DFT results

DD-PBE0 on HSE06 geometries gives Sc on Al's site next to Ti on Al's site in wurtzite AlN (P63mc) (charge 0, spin 1/2, about Cs symmetry, nucleus: Al with 4 N at 1.87 to 1.90 Å, 3.16 Å from the atom with the most spin, mean of 2 alike) a quadrupole coupling eQVzz/h of ²⁷Al of 1.78 MHz and a net spin on the atom (in its Voronoi cell) of 0.004 electrons.

hybrid DFT (HSE06) gives Ca on Al's site next to Zr on Al's site in alpha-Al2O3 (R-3c) (charge +1, spin 1/2, about C1 symmetry, nucleus: Al with 6 O at 1.85 to 1.98 Å, 1.87 Å from the atom with the most spin) (remark: the sign means little, as η is near 1) a quadrupole coupling eQVzz/h of ²⁷Al of 1.23 MHz and a field-gradient asymmetry η of 0.94.